Formula; Space group; Method; Remark; Total magnetic moment per atom [Bohr magnetons per atom]
Co2In3MnS8; R-3m; HSE06 hybrid DFT; -; 0.71
VPb2; P6222; DFT-LDA; not the ground state; 0.94
Mn3AgAl4; Pmmm; GGA-PBEsol; -; 0.63
MnFe3Al4; P4/mmm; optPBE-vdW; -; 0.47